* α-cristobalite SiO2(101) with a single-silanol density of 4.9 nm⁻², band of the O-H stretch of OH bonded to Si (one mode per cell) at the reacting site after the step Ru(chd)(CO)3 → Ru(chd)(CO)2* + CO (chd = 1,3-cyclohexadiene), 1.6 nm² surface cell: rev-vdW-DF2 (remark: the product may have lower forms) mean length of the stretching bonds 0.972 Å